Calculated properties

According to rev-vdW-DF2, the (11-20) surface of K2PbSnAs2 (space group P3m1) (6.3 Å film) has a computed energy band gap of 0.66 eV.
According to HSE, Ca3PtAl3Sn2 (space group P-62m) has a D(E) averaged from about 0.2 eV below to about 0.2 eV above EF of 0.309 states/eV per atom.
According to r²SCAN, a V(Ti)⁰ center in TiCuSb (space group I4/mmm) (supercell of 30 atoms) has a D(E) averaged from about 0.4 eV below to about 0.4 eV above EF of 0.511 states/eV per atom.
At the GGA-PBEsol level, a Zn(Pt) center (site 1 of 2) in CrPt4 (space group C2/m) (1 out of 24) shows a substitution energy of -0.78 eV.
According to r²SCAN, a V(O)⁰ center (site 2 of 4) in NaLaNiWO6 (space group P2_1/m) (supercell of 40 atoms) has a total spin moment per cell of 6 μ_B and a largest local magnetic moment (spin contribution) of 1.619 μ_B.
At the r²SCAN level, Zr6RuTe2 (space group P31m) shows a cell parameter a of 7.874 angstrom and a c lattice constant of 3.635 angstrom.
At the HSE level, the (010) surface plane of Sr2PdAuIn4 (space group Amm2) (6.8 Å thick film) (remark: doubtful: it includes the strain energy of another functional's geometry) shows a surface energy σ of 0.83 J/m^2.
At the r²SCAN level, In4PAsSb2 (space group I-42m) shows a cell parameter a of 6.314 angstrom and a c lattice constant of 12.48 angstrom.